We ran BEEF-vdW on hexagonal Pd2Ge (P-62m) and found that its formation enthalpy is -0.49 eV/atom.
When KCu3S2 (C2/m) is calculated with revPBE+D3, the formation enthalpy is -0.45 eV/atom.